With GGA-PBE, we obtain for α-elemental tantalum a near-Fermi-level density of states (DOS, window half-width ≈ 0.2 eV) of 1.354 states/eV per atom and a Fermi velocity averaged over the Fermi surface of 5.875 10⁵ m/s.

With WC, we obtain for Sc₂PN in P4/mmm a near-Fermi-level density of states (DOS, window half-width ≈ 0.2 eV) of 0.081 states/eV per atom.

With PBE+D3(BJ), we obtain for In3O4Br in P4/mmm (at 16 GPa) (remark: doubtful) a near-Fermi-level density of states (DOS, window half-width ≈ 0.2 eV) of 0.274 states/eV per atom.

With DFT-LDA, we obtain for Nb₂CN in P4/nmm (uniaxial strain ε = -1.6% along [001]) a near-Fermi-level density of states (DOS, window half-width ≈ 0.2 eV) of 0.418 states/eV per atom.

Calculations on FeAgOTe in R3m with SCAN (remark: not the ground state) yield a near-Fermi-level density of states (DOS, window half-width ≈ 0.2 eV) of 0.494 states/eV per atom, a Fermi velocity averaged over the Fermi surface of 4.751 10⁵ m/s, a spin polarization near the Fermi level of -47.94 % and a maximum local spin moment of 3.762 Bohr magnetons.

With GGA-PBE, we obtain for manganese tetraphosphide in I4/mmm (I4/mmm symmetry prior to optimization) (remark: not the ground state) a near-Fermi-level density of states (DOS, window half-width ≈ 0.2 eV) of 0.488 states/eV per atom, a spin polarization near the Fermi level of -9.83 % and a maximum local spin moment of 1.633 Bohr magnetons.

Calculations on tungsten monophosphide in P6₃mc with DFT-LDA yield a near-Fermi-level density of states (DOS, window half-width ≈ 0.2 eV) of 0.653 states/eV per atom and a Fermi velocity averaged over the Fermi surface of 4.468 10⁵ m/s.

With GGA-PBEsol, we obtain for rock-salt lanthanum monotelluride a near-Fermi-level density of states (DOS, window half-width ≈ 0.2 eV) of 0.670 states/eV per atom and a Fermi velocity averaged over the Fermi surface of 6.661 10⁵ m/s.

With GGA-PBEsol, we obtain for Pt2Mo-type VNi2 in Immm (-0.5% biaxial strain in the (100) plane) (remark: doubtful: the average over energy may be far from the value at the Fermi level itself, and can even change the other way) a near-Fermi-level density of states (DOS, window half-width ≈ 0.2 eV) of 0.861 states/eV per atom.

Calculations on PtAgMo₆ in Pm3̄ with revPBE yield a near-Fermi-level density of states (DOS, window half-width ≈ 0.2 eV) of 0.864 states/eV per atom.

Calculations on CSi₃ in R3m (+1.2% isotropic strain within the (0001) plane) with GGA-PBEsol yield a near-Fermi-level density of states (DOS, window half-width ≈ 0.2 eV) of 0.210 states/eV per atom, a Fermi velocity averaged over the Fermi surface of 7.366 10⁵ m/s and a mean in-plane stress σ_∥ (positive = tensile) of 1.292 GPa.

With rSCAN, we obtain for TiPt₆Si₂ in P6̄ (-1% isotropic strain within the (0001) plane) a near-Fermi-level density of states (DOS, window half-width ≈ 0.2 eV) of 0.206 states/eV per atom, a strain energy of 1.841 meV/atom and a mean in-plane stress σ_∥ (positive = tensile) of -2.046 GPa.

Calculations on CsLaAl2Ge2 in Pmm2 with GGA-PBEsol yield a near-Fermi-level density of states (DOS, window half-width ≈ 0.2 eV) of 0.598 states/eV per atom.

Calculations on Pt₂PbO₃ in Cmmm with GGA-PBEsol yield a near-Fermi-level density of states (DOS, window half-width ≈ 0.2 eV) of 0.476 states/eV per atom.

With rev-vdW-DF2, we obtain for MoTaS₃Se in P3m1 (-0.8% isotropic strain within the (0001) plane) a near-Fermi-level density of states (DOS, window half-width ≈ 0.2 eV) of 0.411 states/eV per atom, a strain energy of 2.148 meV/atom and a mean in-plane stress σ_∥ (positive = tensile) of -2.046 GPa.

Calculations on MnYS₃ in P6₃/mmc with GGA-PBEsol (remark: doubtful) yield a near-Fermi-level density of states (DOS, window half-width ≈ 0.2 eV) of 0.170 states/eV per atom and a spin polarization near the Fermi level of 62.48 %.